First-principles data

Formula, Symmetry, Functional, ΔH_mix relative to Ba2Ag2SeTeF2 (P4mm) and Ca2Ag2SeTeF2 (P4mm) [meV atom⁻¹]
ordered Ba0.5Ca1.5Ag2SeTeF2, "I4mm, #107", PBEsol, 11.34